First-principles data

r2SCAN run on Ti₄CO₂N (space group P4/mmm) finished: mean atomic volume = 9.8 Å³ per atom
HSE06 run on PbHg₃TeSe₃ (space group Cm) finished: theoretical minimum direct band gap = 1.257 eV
r2SCAN run on La₂ZnPtO₆ (space group R3̄) finished: direction-averaged hole mass mh (harmonic mean) = 1.947 m_0, E − E(P21/c) = 13.31 meV per atom
r2SCAN run on TaWCo₃Al₃ (space group Pmm2) (remark: doubtful) finished: formation energy = -0.14 eV per atom